HSE06+D3(BJ) gives VSe$_{5}$ [Cmcm] (remark: doubtful: the k-mesh, or the interpolation on it, may be too coarse) a density of states within about 0.4 eV of the Fermi level of 0.100 states/eV per atom.
HISS gives a V$_{Y}^{0}$ center (next to 3 Ga, 12 Ni and 1 Y) in Y$_{3}$Ni$_{8}$Ga [Cm] (36-atom supercell) a density of states within about 0.4 eV of the Fermi level of 0.446 states/eV per atom.